Simulation summary

## ordered Sc<sub>0.5</sub>In<sub>0.5</sub>N (Pm), neutral nitrogen interstitial, 24-atom cell, from the pure elements
DFT-PBEsol results
remark: doubtful: it relaxed to a cell whose proportions differ from the given one's by over 8%
defect formation energy: 3.13 eV

## SnSi<sub>2</sub>Ge<sub>3</sub> (P3m1), neutral germanium-on-tin antisite defect, 24-atom cell, from the pure elements
DFT (r2SCAN) results
defect formation energy: -0.31 eV

## ordered Hf<sub>0.75</sub>Zr<sub>0.25</sub>O<sub>2</sub> (Pmm2), neutral vacant hafnium site (site 1 of 2), 24-atom cell, from the pure elements
DFT-PBE results
defect formation energy: 15.86 eV

## In<sub>3</sub>GaAl<sub>2</sub>Sb<sub>6</sub> (P3m1), neutral vacant indium site (site 1 of 3), 36-atom cell, from the pure elements
DFT (LDA) results
remark: doubtful: it includes the strain energy of another functional's geometry
defect formation energy: 2.39 eV

## Pd2SbHg (Fm-3m), neutral Sb vacancy, 32-atom cell, from the pure elements
DFT-PBEsol results
remark: doubtful: it includes the strain energy of another functional's geometry
defect formation energy: 1.63 eV

## Mg<sub>2</sub>Sn<sub>2</sub>As<sub>3</sub> (R3m), neutral magnesium-on-tin antisite defect (6-fold site), 28-atom cell, from the pure elements
DFT-PBEsol results
remark: doubtful: it includes the strain energy of another functional's geometry
defect formation energy: -0.72 eV

## ordered Zr<sub>0.5</sub>Ti<sub>0.5</sub>O<sub>2</sub> (Pmc2<sub>1</sub>), neutral vacant oxygen site (next to 2 Zr), 24-atom cell, from the pure elements
DFT-PBE results
remark: doubtful: it includes the strain energy of another functional's geometry
defect formation energy: 6.19 eV

## Hf<sub>2</sub>ZrSe<sub>6</sub> (R-3), neutral zirconium interstitial, 36-atom cell, from the pure elements
DFT-PBE results
remark: doubtful: it includes the strain energy of another functional's geometry
defect formation energy: -0.92 eV

## ordered W<sub>0.25</sub>Mo<sub>0.75</sub>Se<sub>0.25</sub>Te<sub>1.75</sub> (P3m1), neutral tungsten-on-tellurium antisite defect (site 5 of 7), 36-atom cell, from the pure elements
optB86b-vdW results
remark: doubtful: it includes the strain energy of another functional's geometry
defect formation energy: 4.62 eV

## alpha-Ge<sub>3</sub>N<sub>4</sub>, neutral hydrogen interstitial, 28-atom cell, N-rich
DFT-PBE results
defect formation energy: 1.58 eV

## CaB3C3 (R3m), neutral B vacancy, 28-atom cell, from the pure elements
DFT-PBE results
remark: doubtful: it includes the strain energy of another functional's geometry
defect formation energy: 1.28 eV

## ScZnInO<sub>4</sub> (R3m), neutral copper interstitial, 28-atom cell, from the pure elements
DFT-PBE results
defect formation energy: 3.14 eV

## Nb2SSe3 (P3m1), neutral Nb vacancy (next to 6 Se), 24-atom cell, from the pure elements
DFT-PBE results
remark: doubtful: it includes the strain energy of another functional's geometry
defect formation energy: 4.08 eV

## ordered Ga<sub>0.5</sub>Al<sub>0.5</sub>As (Cm), neutral vacant arsenic site (site 6 of 6), 36-atom cell, from the pure elements
MS2 results
remark: doubtful: it includes the strain energy of another functional's geometry
defect formation energy: 3.68 eV

## GeSi5N8 (Pm), neutral O interstitial, 28-atom cell, from the pure elements
DFT-PBE results
defect formation energy: 1.53 eV

## LiCdPtSn (F-43m), neutral Pt vacancy, 32-atom cell, from the pure elements
DFT (r2SCAN) results
defect formation energy: 1.86 eV

## Zn6S2Se3Te (P3m1), neutral S-on-Se antisite (site 1 of 3), 36-atom cell, from the pure elements
SevenNet-l3i5 (machine-learned potential) results
defect formation energy: -0.15 eV

## GeSi<sub>2</sub>O<sub>6</sub> (C2), neutral germanium-on-silicon antisite defect, 36-atom cell, from the pure elements
r2SCAN+rVV10 results
remark: doubtful: it includes the strain energy of another functional's geometry
defect formation energy: 3.78 eV

## LaYAlGaO6 (R3), neutral Y vacancy, 40-atom cell, from the pure elements
DFT-PBE results
defect formation energy: 11.81 eV

## Ti<sub>2</sub>AlC MAX phase (P6<sub>3</sub>/mmc), neutral vacant titanium site, 32-atom cell, from the pure elements
DFT (r2SCAN) results
defect formation energy: 5.83 eV

## Sr<sub>2</sub>NbTiO<sub>6</sub> (P4/mmm), neutral vacant oxygen site (next to 1 Nb and 1 Ti), 30-atom cell, from the pure elements
DFT (r2SCAN) results
defect formation energy: 6.70 eV

## ordered Zr<sub>0.5</sub>Ti<sub>0.5</sub>Si<sub>2</sub> (Amm2), neutral vacant titanium site, 30-atom cell, from the pure elements
optB88-vdW results
remark: doubtful: it includes the strain energy of another functional's geometry
defect formation energy: 2.55 eV

## ordered Mg<sub>0.5</sub>Zn<sub>0.5</sub>Se (R3m), neutral zinc interstitial, 28-atom cell, from the pure elements
DFT-PBEsol results
defect formation energy: 2.38 eV

## Ga<sub>2</sub>AlP<sub>2</sub>As (Cm), neutral aluminum interstitial, 36-atom cell, from the pure elements
PET-OMAD-S+D3(BJ) (machine-learned potential) results
defect formation energy: 2.27 eV

## MgZnO2 (P3m1), neutral O vacancy (site 5 of 6), 48-atom cell, from the pure elements
DFT-PBEsol results
defect formation energy: 5.27 eV

## Ge<sub>2</sub>SiC<sub>3</sub> (Cm), neutral hydrogen interstitial, 36-atom cell, from the pure elements
PBE+D3(BJ) results
remark: doubtful: it includes the strain energy of another functional's geometry
defect formation energy: 1.71 eV

## ordered W<sub>0.25</sub>Mo<sub>0.75</sub>S<sub>0.5</sub>Se<sub>1.5</sub> (Cm), neutral vacant molybdenum site (site 1 of 3), 24-atom cell, from the pure elements
PET-OMat-S+D3(BJ) (machine-learned potential) results
defect formation energy: 5.31 eV

## Hg6SSe2Te3 (P3m1), neutral S-on-Se antisite (site 2 of 2), 36-atom cell, from the pure elements
DFT-PBEsol results
defect formation energy: 0.14 eV

## Ga<sub>2</sub>Te<sub>5</sub> (I4/m), neutral vacant gallium site, 28-atom cell, Te-rich
DFT (r2SCAN) results
defect formation energy: 2.20 eV

## Ge<sub>6</sub>Si (C2/m), neutral vacant germanium site (site 5 of 6), 56-atom cell, Ge-rich
DFT (r2SCAN) results
remark: doubtful: it includes the strain energy of another functional's geometry
defect formation energy: 2.91 eV

## Hf<sub>2</sub>CuAl<sub>3</sub> (Cm), neutral vacant hafnium site (site 2 of 2), 36-atom cell, from the pure elements
DFT-PBE results
remark: doubtful: it includes the strain energy of another functional's geometry
defect formation energy: 2.66 eV

## ordered MgSn<sub>0.5</sub>Si<sub>0.5</sub>N<sub>2</sub> (I-4), neutral magnesium-on-silicon antisite defect, 40-atom cell, from the pure elements
PET-OMat-S (machine-learned potential) results
defect formation energy: 5.41 eV